At the TM level, the (100) surface of InSeO3F (space group P21/m) (8.4 Å film) (remark: doubtful: it includes the strain energy of another functional's geometry) shows a surface energy γ of 0.49 J m⁻².
According to PBEsol, the (100) surface of CdHgS2 (space group Pna21) (3.6 Å film) has a surface energy γ of 0.24 J m⁻².
At the r²SCAN level, the (010) surface of TiGeN2O (space group Cc) (9.0 Å film) shows a surface energy γ of 1.48 J m⁻².
According to PET-OMat-S (machine-learned potential), GaRhZr$_{4}$ (100) (space group I422) (13.3 Å film) has a surface energy γ of 1.66 J m⁻².
At the r2SCAN+SOC level, PtTi$_{6}$Ge$_{2}$ (10$\bar{1}$0) (space group P$\bar{6}$2m) (18.6 Å film) (remark: doubtful: it includes the strain energy of another functional's geometry) shows a surface energy γ of 2.22 J m⁻².
According to r2SCAN+rVV10, NiHf$_{3}$Ge$_{2}$ (001) (space group Pnma) (10.2 Å film) has a surface energy γ of 2.17 J m⁻².
According to r2SCAN+SOC, Zn$_{2}$ZrSc (110) (space group P4/mmm) (6.9 Å film) has a surface energy γ of 1.58 J m⁻².
At the r2SCAN+D3(BJ)-ATM level, the (010) facet of barytocalcite BaCaC₂O₆ (5.2-Å-thick slab) (remark: doubtful: it includes the strain energy of another functional's geometry) shows a surface energy γ of 0.90 J m⁻².
At the AM05 level, Ca$_{6}$Ba (11$\bar{2}$0) (space group R$\bar{3}$) (8.2 Å film) shows a surface energy γ of 0.71 J m⁻².
According to r²SCAN, NiMn$_{3}$ (0001) (space group P6$_{3}$/mmc) (7.8 Å film) has a surface energy γ of 2.98 J m⁻².
According to LDA, Ni$_{4}$CoRh$_{4}$ (110) (space group I4/mmm) (10.8 Å film) (remark: doubtful: it includes the strain energy of another functional's geometry) has a surface energy γ of 2.91 J m⁻².
According to r²SCAN, Al$_{4}$Cr (110) (space group I4/m) (9.1 Å film) (remark: doubtful) has a surface energy γ of 1.44 J m⁻².
According to PBEsol, Zn$_{3}$CuSr (100) (space group Cmcm) (9.0 Å film) has a surface energy γ of 0.89 J m⁻².
According to PBEsol, AgCa$_{2}$N (001) (space group Cmcm) (4.9 Å film) has a surface energy γ of 0.67 J m⁻².
According to r²SCAN, the (100) surface of GaBiO4 (space group Cmmm) (9.9 Å film) has a surface energy γ of 1.60 J m⁻².
At the PET-MAD-S 1.6 (machine-learned potential) level, the (001) surface of NbAu2 (space group Cmcm) (12.0 Å film) shows a surface energy γ of 1.33 J m⁻².
At the HSE06 level, Mo$_{4}$Sc$_{3}$ (100) (space group I4/mmm) (7.9 Å film) (remark: doubtful: it includes the strain energy of another functional's geometry) shows a surface energy γ of 2.25 J m⁻².
According to MACE-MPA-0 (machine-learned potential), In$_{2}$ZnAg$_{4}$ (100) (space group C2/m) (11.6 Å film) has a surface energy γ of 0.56 J m⁻².
At the r²SCAN level, dicalcium cuprate (100) (space group Immm) (9.7 Å film) shows a surface energy γ of 1.58 J m⁻².
At the HSE06 level, the (100) surface of Rb2CrCl4 (space group I4/mmm) (9.9 Å film) (remark: doubtful: it includes the strain energy of another functional's geometry) shows a surface energy γ of 0.14 J m⁻².
At the MACE-MPA-0+D3(BJ) (machine-learned potential) level, GaBiO$_{3}$ (010) (space group Pmc2$_{1}$) (5.9 Å film) shows a surface energy γ of 1.03 J m⁻².
At the HSE06 level, Ga$_{2}$CuAuLa (110) (space group P4/nmm) (8.7 Å film) (remark: doubtful: it includes the strain energy of another functional's geometry) shows a surface energy γ of 1.09 J m⁻².
At the PET-OMAD-S (machine-learned potential) level, RhAsP (100) (space group P2$_{1}$/c) (10.9 Å film) shows a surface energy γ of 1.08 J m⁻².
According to HSE06, the (100) surface of ZrAu2Al2 (space group P4/nmm) (8.1 Å film) (remark: doubtful: it includes the strain energy of another functional's geometry) has a surface energy γ of 1.51 J m⁻².
According to HSEsol, rutile-type ruthenium dioxide (110) (12.6 Å film) (remark: doubtful: it includes the strain energy of another functional's geometry) has a surface energy γ of 1.80 J m⁻².
At the PET-MAD-S 1.6 (machine-learned potential) level, Fr$_{2}$TeS$_{2}$ (110) (space group Cmc2$_{1}$) (12.8 Å film) shows a surface energy γ of 0.23 J m⁻².
According to HISS, the (010) surface of Cs2AgCuO4 (space group Amm2) (10.4 Å film) (remark: doubtful: it includes the strain energy of another functional's geometry) has a surface energy γ of 0.16 J m⁻².
According to r²SCAN, Al$_{2}$PAs (100) (space group Pmn2$_{1}$) (5.9 Å film) has a surface energy γ of 0.91 J m⁻².
At the HISS+SOC level, HgPb$_{2}$S$_{3}$ (100) (space group C2/m) (12.0 Å film) (remark: doubtful: it includes the strain energy of another functional's geometry) shows a surface energy γ of 0.19 J m⁻².
According to PET-OMat-S (machine-learned potential), GaPd (001) (space group P2$_{1}$3) (14.6 Å film) has a surface energy γ of 1.04 J m⁻².
At the r2SCAN+SOC level, Au$_{2}$CaSi$_{2}$ (100) (space group I4/mmm) (12.9 Å film) (remark: doubtful: it includes the strain energy of another functional's geometry) shows a surface energy γ of 0.99 J m⁻².
According to r²SCAN, SnPbSSe (10$\bar{1}$0) (space group R$\bar{3}$m) (6.0 Å film) has a surface energy γ of 0.30 J m⁻².